Within DFT-HSE06, interstitial H in Be2SnGeP4 [I-4] is found to have a (1+/1-) charge transition level above the VBM of 1.38 eV and a (1+/1-) charge transition level below the CBM of 0.25 eV.
Within r2SCAN with HSE06 band edges, a magnesium substitutional on indium (Mg<sub>In</sub>) in silver indium tungstate (AgInW<sub>2</sub>O<sub>8</sub>) [P2/c] (remark: further charges may be stable) is found to have an acceptor ionization energy (0/1-) of 0.67 eV and a (0/1-) charge transition level below the CBM of 2.85 eV.
Within DFT-HSE06, the (110) surface plane of gallium monoxide (GaO) [Imm2] (O-terminated, with Ga beneath, from the bulk band edges) is found to have an IP of 6.12 eV.
Within r2SCAN with HSE06 band edges, a tin substitutional on bismuth (Sn<sub>Bi</sub>) in BiSb<sub>3</sub>O<sub>9</sub> [P2<sub>1</sub>/m] is found to have a zero-phonon line for hole capture in charge state -1 of 2.27 eV, a Franck-Condon shift d<sub>FC</sub> for capture of a hole by a center of charge -1 of 0.76 eV, an average phonon energy ⟨ħω⟩ for hole trapping at a defect of charge -1 of 58 meV, a lower limit on the Huang–Rhys factor for hole capture by a center of charge -1 of 13.2, a classical barrier for nonradiative hole capture in charge state -1 of 0.74 eV and a photoluminescence peak energy for radiative recombination of a valence-band hole with the defect in charge state -1 of 1.50 eV.
Within r2SCAN+rVV10, the (100) surface plane of LaSr<sub>3</sub>P<sub>3</sub> [P2<sub>1</sub>3] (terminated by half a plane of P, with SrLa beneath) is found to have a surface energy of 1.03 J/m^2.
The (110) surface plane of ureyite (CrNaSi<sub>2</sub>O<sub>6</sub>) (O-terminated, with CrO beneath, from the bulk band edges) was studied in r2SCAN+U, where its IP equals 6.65 eV.
A disordered solid solution of Ba<sub>3</sub>VNbO<sub>8</sub> [R-3m] was studied in DFT-r2SCAN, where its ΔH<sub>f</sub> equals -3.15 eV atom⁻¹.
Within r2SCAN with HSE06 band edges, a vacancy on the titanium sublattice (V<sub>Ti</sub>) in TiSc<sub>2</sub>CaO<sub>6</sub> [R3] is found to have a PL band width W(300 K) for electron capture by the -3 state of 0.63 eV.
A potassium substitutional on barium (K<sub>Ba</sub>) in cubic double perovskite barium magnesium tungstate (in the growth environment that most promotes this defect) was studied in r2SCAN with HSE06 band edges (remark: further charges may be stable), where its E<sub>f</sub>(q = +1, E<sub>F</sub> = E<sub>VBM</sub>) equals 1.70 eV, its E<sub>f</sub>(q = 0, E<sub>F</sub> = E<sub>VBM</sub>) equals 1.51 eV and its E<sub>f</sub>(q = -1, E<sub>F</sub> = E<sub>VBM</sub>) equals 2.30 eV.
Within r2SCAN+rVV10, a disordered solid solution of Hg<sub>0.257</sub>Cd<sub>0.743</sub>Te [F-43m] is found to have a ΔH<sub>f</sub> of -0.42 eV atom⁻¹.
Within r2SCAN+rVV10 with HSE06 band edges, Zn on In's site in MgInAlTe4 [I-4] (remark: further charges may be stable) is found to have a ZPL position for electron capture by a center of charge 0 of 1.61 eV, a Franck–Condon relaxation energy on electron trapping by the 0 charge state of 0.51 eV, an avg. phonon energy (e⁻ capture at q = 0) of 18 meV, a Huang–Rhys factor (lower bound) for electron capture in the 0 charge state of 27.4, a classical NMP barrier (e⁻ capture, initial charge state 0) of 0.61 eV and a vertical emission energy for radiative electron capture by the 0 state of 1.11 eV.
Within r2SCAN+rVV10, the (11-2) surface plane of SbSe<sub>2</sub> [C2/m] (SbSe<sub>2</sub>-terminated, with SbSe<sub>2</sub> beneath) is found to have a mean in-plane tensile surface stress of -0.2 N/m.